| Formula | Space group | Method | Formation energy [eV/atom] |
|---|---|---|---|
| Nb6AgHg3 | Amm2 | r²SCAN | 0.10 |